Computed values

rev-vdW-DF2 predicts that W₃Se₂Te₄ (space group No. 156) (uniaxially strained by +1.6% along [11̄00]) has a theoretical smallest direct gap of 0.394 eV.